DFT results

When Sn5Se3Te2 [Immm] (at the lattice parameters of Pb5Se3Te2) is calculated with PBEsol (remark: without LO-TO splitting), the highest Γ-point phonon frequency is 131 1/cm.

When hexagonal yttrium disilicide (ε_[0001] = +1.6%, uniaxial) is calculated with SOGGA (remark: without LO-TO splitting), the highest Γ-point phonon frequency is 435 1/cm.

When GeS2O8 [C2/m] is calculated with HSE06+D3 (remark: doubtful: it relaxed to a cell whose proportions differ from the given one's by over 8%), the theoretical Eg is 5.83 eV.

When RuO2 [P42/mnm] (+1.8% shear strain between [110] and [001]) is calculated with MVS, the density of states N(E) averaged over approximately EF ± 0.2 eV is 0.552 states/eV per atom.

We ran LDA on Pb2Ag2SeTeF2 [P4mm] and found that its theoretical min. direct gap is 1.133 eV.

We ran BEEF-vdW on Nb2Ru5Ir [Amm2] (on the lattice of V2Ru5Ir) and found that its density of states N(E) averaged over approximately EF ± 0.2 eV is 1.218 states/eV per atom.

When aluminum selenide (Al2Se3) [R-3c] is calculated with PBEsol (remark: without LO-TO splitting), the highest Γ-point phonon frequency is 361 1/cm.

When BeZn3SSe3 [P3m1] is calculated with r2SCAN+D4, the harmonic mean of the directional hole effective masses is 0.400 m_0.

We ran PET-OMat-S+D3(BJ) (machine-learned potential) on Ga4Te3Se [P3m1] (external pressure of 4.5 GPa) (remark: without LO-TO splitting) and found that its highest Γ-point phonon frequency is 307 1/cm.

We ran r2SCAN on Na2BeGeSe3S [P1] (+1.5% biaxial strain in the (001) plane) (remark: without LO-TO splitting) and found that its highest Γ-point phonon frequency is 518 1/cm.

We ran HSE12 on Heusler Co2MnGa (ε_[110] = +1.6%, uniaxial) (remark: doubtful) and found that its mean atomic volume is 14.0 Å3/atom.

When VRu2Zn [P4/mmm] (ε_[110] = -1.5%, uniaxial) is calculated with HSE06 (remark: without LO-TO splitting), the highest Γ-point phonon frequency is 302 1/cm.